Computed values

At the r2SCAN meta-GGA level, PtBi2S (space group R-3m) shows a colour parameter L* of 84, a CIE 1976 a* coordinate of -3, a CIELAB yellow-blue coordinate b* of 0.00 and a metric chroma C*ab of 3. At the r2SCAN+SOC level, Tl2MgGeSe4 (space group #121) shows a SOC-induced valence-band spin splitting of 0.00 meV, a SOC-induced conduction-band spin splitting of 0.00 meV and a coefficient α of the linear-in-k spin splitting in the conduction band of 0.06 eV Å. According to r2SCAN meta-GGA, SrAuGa (space group P63/mmc) has a colour parameter L* of 82, a CIE 1976 a* coordinate of 1, a CIELAB yellow-blue coordinate b* of 4 and a metric chroma C*ab of 4. At the r2SCAN meta-GGA level, Ba6IrIn2 (space group #14) (remark: metallic, and in good metals electrons carry most of the heat) shows a Pugh ratio (K/G) of 2.02, a longitudinal sound velocity vL of 2.26 km/s, a S-wave velocity VS of 1.23 km/s, an average sound velocity of 1.37 km/s, a Debye temperature (ΘD) of 113 K and a minimum lattice thermal conductivity of 0.20 W/mK. At the HSE06 hybrid DFT level, C12H19NO7 (space group P21) shows a computed Eg (direct) of 6.10 eV and a computed band-gap energy (incl. SOC) of 6.10 eV. At the r2SCAN+rVV10 level, BaCdBiF (space group P4/nmm) shows a shear modulus of 21.1 GPa, a Young's modulus of 54.3 GPa, a Poisson's ratio of 0.29, a density ρ of 7.54 g/cc, a bulk modulus of 40.9 GPa and a Ranganathan–Ostoja-Starzewski anisotropy index of 0.77. According to r2SCAN meta-GGA, ScRh2Sn2 (space group Pmmn) has a volume of 19.1 Å³/atom. At the HSE06 hybrid DFT level, Ni7Pt5 (space group #3) shows a computed energy gap of 0.00 eV. At the r2SCAN meta-GGA level, FeIr3 (space group #12) shows a 3d-projected local density of states at the Fermi level per eV per iron atom of 0.60 and a 5d-projected local density of states at the Fermi level per eV per iridium atom of 0.60. According to r2SCAN meta-GGA, Hf2FeNi9 (space group #123) has a net magnetization of 0.44 T and a spin polarisation P(EF) of -69 %. According to r2SCAN+rVV10, Fr2MnPo2 (space group Ibam) has a ΔEf of -0.87 eV per atom. At the r2SCAN meta-GGA level, Sr2Pt2Cd (space group #71) shows an unscreened intraband plasma energy of 4.66 eV, a minimum principal-axis bare plasma energy ħω_p,min of 3.69 eV, a lowest plasmon frequency of 8.63 eV, a −ε′/ε″ (633 nm) of 0.06, a solar absorptance αs (opaque) of 47 % and a visible light transmission (VLT) through a 10 nm film of 38 %.